Computed values

According to HSE12s+SOC, monoclinic BiSnIn<sub>3</sub> (001) (space group C2/m) (10.6 Å film) has an electronic density of states near the Fermi level (within about 0.2 eV) of 0.405 states/eV per atom. At the PBEsol level, the (10-10) surface of Sc4RhPd2Au (space group R-3m) (4.0 Å film) shows an electronic density of states near the Fermi level (within about 0.2 eV) of 0.757 states/eV per atom. At the HSE06 level, tetragonal CuCoTi<sub>6</sub> (100) (space group I4/mmm) (4.2 Å film) shows an electronic density of states near the Fermi level (within about 0.2 eV) of 0.664 states/eV per atom. According to r²SCAN, tetragonal Ir<sub>2</sub>FeTi<sub>3</sub> (101) (space group P4/mmm) (11.2 Å film) has an electronic density of states near the Fermi level (within about 0.2 eV) of 0.654 states/eV per atom. According to vdW-DF2, orthorhombic CoLa<sub>3</sub> (001) (space group Pnma) (16.2 Å film) has an electronic density of states near the Fermi level (within about 0.2 eV) of 1.262 states/eV per atom. According to HSE06, the (001) surface of AuCu2 (space group I41/amd) (5.7 Å film) has an electronic density of states near the Fermi level (within about 0.2 eV) of 0.273 states/eV per atom. At the TM level, a thin (110)-oriented layer of BiSn<sub>2</sub>Sr<sub>2</sub> (about 9 Å thick (on the ordered crystal's own axes), with Ge for the outermost Sn) (remark: doubtful) shows an electronic density of states near the Fermi level (within about 0.2 eV) of 0.686 states/eV per atom. At the HSE06 level, a thin (110)-oriented layer of Pd<sub>2</sub>Pt<sub>3</sub> (about 8 Å thick ({100} on the underlying cubic axes)) shows an electronic density of states near the Fermi level (within about 0.2 eV) of 0.950 states/eV per atom. At the r²SCAN level, the (110) surface of ZrCu2In (space group Fm-3m) (4.5 Å film) shows an electronic density of states near the Fermi level (within about 0.2 eV) of 0.692 states/eV per atom. At the LDA level, hexagonal AgScGe (10-10) (space group P-62m) (13.8 Å film) shows an electronic density of states near the Fermi level (within about 0.2 eV) of 0.422 states/eV per atom. According to HISS, tetragonal Al<sub>2</sub>ScSi (100) (space group I-4m2) (5.8 Å film) has an electronic density of states near the Fermi level (within about 0.2 eV) of 0.463 states/eV per atom. At the HSE06 level, orthorhombic ZnCu<sub>5</sub>Sc<sub>6</sub> (010) (space group Cmmm) (13.7 Å film) shows an electronic density of states near the Fermi level (within about 0.2 eV) of 0.632 states/eV per atom. At the HSE06 level, a thin (101)-oriented layer of WSi (about 11 Å thick) shows an electronic density of states near the Fermi level (within about 0.2 eV) of 0.212 states/eV per atom. At the r²SCAN level, a (010) film of Ni2SnSb (about 10 Å thick (on the ordered crystal's own axes), with Au for the outermost Sn) shows an electronic density of states near the Fermi level (within about 0.2 eV) of 0.587 states/eV per atom. According to PBEsol, a thin (110)-oriented layer of ZrHfCSi (about 12 Å thick (on the ordered crystal's own axes), with Al for the outermost Si) has an electronic density of states near the Fermi level (within about 0.2 eV) of 0.476 states/eV per atom. At the PBEsol level, a thin (0001)-oriented layer of Sn<sub>3</sub>Ni<sub>2</sub> (about 11 Å thick, with Co for the outermost Ni) shows an electronic density of states near the Fermi level (within about 0.2 eV) of 0.856 states/eV per atom and a spin polarization P close to the Fermi level of -28.97 %. At the HLE17 level, α-Cr (311) (6.4 Å film) shows an electronic density of states near the Fermi level (within about 0.2 eV) of 1.244 states/eV per atom. According to SG4, the (001) surface of Zr3NbN3 (space group Cmcm) (11.5 Å film) has an electronic density of states near the Fermi level (within about 0.2 eV) of 0.557 states/eV per atom. According to TM, hexagonal Co<sub>3</sub>Cr (space group P6<sub>3</sub>/mmc) (remark: doubtful) has an electronic density of states near the Fermi level (within about 0.2 eV) of 0.689 states/eV per atom, a spin polarization P close to the Fermi level of -53.33 % and a maximum local spin moment of 1.347 μB. At the HISS level, trigonal Cu<sub>5</sub>NiRu<sub>2</sub> (11-20) (space group P3m1) (6.4 Å film) shows an electronic density of states near the Fermi level (within about 0.2 eV) of 0.379 states/eV per atom. At the r²SCAN level, the (110) surface of Pt5NiCu4 (space group P4/mmm) (3.8 Å film) shows an electronic density of states near the Fermi level (within about 0.2 eV) of 0.957 states/eV per atom, a spin polarization P close to the Fermi level of -37.05 % and a maximum local spin moment of 1.229 μB. At the LDA level, hexagonal Pd<sub>6</sub>SiSb<sub>2</sub> (10-10) (space group P-62m) (12.1 Å film) shows an electronic density of states near the Fermi level (within about 0.2 eV) of 0.254 states/eV per atom. At the PBEsol level, the (100) surface plane of B₂CCo₂Tm (space group I4/mmm, #139) (thickness t = 6.9 Å) shows an electronic density of states near the Fermi level (within about 0.2 eV) of 1.810 states/eV per atom, a spin polarization P close to the Fermi level of -77.87 % and a maximum local spin moment of 1.512 μB. According to TM, a 2D slab of rhombohedral Cr<sub>3</sub>TiTe<sub>8</sub> (space group R-3m) (1 layer) has an electronic density of states near the Fermi level (within about 0.2 eV) of 0.401 states/eV per atom, a spin polarization P close to the Fermi level of 46.69 % and a maximum local spin moment of 2.818 μB. According to PBEsol, orthorhombic AlCu<sub>2</sub> (001) (space group Cmcm) (8.5 Å film) has an electronic density of states near the Fermi level (within about 0.2 eV) of 0.374 states/eV per atom. At the HLE17 level, rhombohedral Al<sub>4</sub>CuIr<sub>2</sub> (space group R-3m) shows an electronic density of states near the Fermi level (within about 0.2 eV) of 0.297 states/eV per atom. According to r²SCAN, rhombohedral NiPt<sub>3</sub>Co<sub>3</sub> (space group R3m) has an electronic density of states near the Fermi level (within about 0.2 eV) of 0.926 states/eV per atom, a spin polarization P close to the Fermi level of -63.76 % and a maximum local spin moment of 2.130 μB. At the HSE06 level, ScCuGe (space group P-62m) shows an electronic density of states near the Fermi level (within about 0.2 eV) of 0.109 states/eV per atom. At the PBEsol level, tetragonal Cu<sub>8</sub>Co (001) (space group I4/mmm) (7.1 Å film) (remark: doubtful) shows an electronic density of states near the Fermi level (within about 0.2 eV) of 0.606 states/eV per atom, a spin polarization P close to the Fermi level of -2.80 % and a maximum local spin moment of 1.737 μB. At the v2-sregTM level, hexagonal Ti<sub>4</sub>C<sub>2</sub>AsP (11-20) (space group P-6m2) (6.3 Å film) shows an electronic density of states near the Fermi level (within about 0.2 eV) of 0.644 states/eV per atom. According to MS-B86bl, a (100) film of ZrIrSi (about 13 Å thick) has an electronic density of states near the Fermi level (within about 0.2 eV) of 0.636 states/eV per atom. At the AM05 level, tetragonal Ag<sub>5</sub>Au (110) (space group P4/mmm) (6.1 Å film) shows an electronic density of states near the Fermi level (within about 0.2 eV) of 0.302 states/eV per atom.